DFT results

Crystal & Symmetry & Method & Remark & Highest phonon wavenumber at q = 0 (without LO–TO splitting) [1/cm] \\
\hline
tetragonal CrMnRh$_4$Al$_2$ & No. 123 & DFT-r2SCAN & without LO-TO splitting & 353 \\